First-principles data

Compound  Symmetry  Theory  Calculated electronic band gap [eV]
Cd2Al3GaTe8  C2  HSE  2.41